MnFe2CoNi [Fmm2, No. 42] (-1% uniaxial strain along [010]) was studied in r2SCAN meta-GGA, where its net magnetic moment equals 1.80 μB per atom.

Within HSE06 hybrid DFT, Mg2CoPN4 [I-42m] is found to have a net magnetic moment of 0.00 μB per atom.

Within HSE06 hybrid DFT, CaMnO2 [P4/mmm, No. 123] (spins up-up-down-down) is found to have a net magnetic moment of 0.00 μB per atom.

CrV2CN2 [I4/mmm] was studied in HSE06 hybrid DFT (remark: not the ground state; doubtful), where its net magnetic moment equals 0.10 μB per atom.

RuInO4 [P21/c, No. 14] was studied in mTASK, where its net magnetic moment equals 0.50 μB per atom.

Sr3MnN3 [P63/m, No. 176] was studied in HSE06 hybrid DFT, where its net magnetic moment equals 0.29 μB per atom.

Within DFT (PBEsol), Ca3Fe2O5F2 [I4/mmm] is found to have a net magnetic moment of 0.55 μB per atom.

Within PBEsol+U, Sr3NiO4 [Pm-3m, No. 221] (on the lattice of Sr3PbO4) is found to have a net magnetic moment of 0.25 μB per atom.

FeTaTe3 [P21/m] (spins alternating (010) planes) was studied in DFT-LDA, where its net magnetic moment equals 0.00 μB per atom.

Within OFR2, Ti2VSSe5 [P3m1, No. 156] (+3% shear strain between [11-20] and [1-100]) is found to have a net magnetic moment of 0.12 μB per atom.

Within DFT (PBEsol), KRhF6 [R-3, No. 148] (+1% biaxial strain in the (10-10) plane) is found to have a net magnetic moment of 0.25 μB per atom.

Sc2V2AsP3O16 [Cm] (spins alternating (001) planes) was studied in r2SCAN meta-GGA, where its net magnetic moment equals 0.00 μB per atom.

Mn3B4 [Immm, No. 71] (+1% biaxial strain in the (010) plane) was studied in DFT (PBEsol), where its net magnetic moment equals 0.69 μB per atom.

Within optB86b-vdW, MnVSe3 [P21/m] (+2.25% biaxial strain in the (001) plane) is found to have a net magnetic moment of 0.00 μB per atom.

Within DFT (PBEsol), AgFeRh4Al2 [P4/mmm, No. 123] is found to have a net magnetic moment of 0.55 μB per atom.

C14H24N2NiO15P4 [C2/c] (+2% biaxial strain in the (001) plane, other dimensions held) was studied in N12-SX, where its net magnetic moment equals 0.03 μB per atom.